Simulation summary

Formula, Symmetry, Case, Theory, Remark, ⁷⁵As isotropic hyperfine coupling constant a_iso [MHz], ⁷⁵As anisotropic HFCC (A∥ − A_iso)/2 [MHz]
zinc-blende GaAs, "F-43m, cubic", "O at the As position, charge 0, spin 1/2, about C3v symmetry, nucleus: As with 4 Ga at 2.45 to 2.48 Å, 8.33 Å from the atom with the most spin, mean of 6 alike", PBEsol on HSE06 geometries, this charge is never the stable one; the isotropic part lacks core polarization; in a test radical the isotropic part was over 25% off the all-electron value, 12.6, 0.98